At the HSE06 level, a (100) slab of Be2SnSiP4 (space group I-4) (t_film = 5.2 Å) shows a calculated smallest direct gap of 1.033 eV.
At the r2SCAN level, the (100) surface of Sn2SiGe3 (space group I-4m2) (6.3 Å film, hydrogen-capped) shows a calculated smallest direct gap of 1.081 eV.
According to HSE06+D3, a sheet of MoSeTe (space group Pnnm) (3 layers) has a calculated smallest direct gap of 1.530 eV.
According to N12-SX, a (010) slab of Mg3SSe2 (space group Cc) (t_film = 18.6 Å) has a calculated smallest direct gap of 4.087 eV.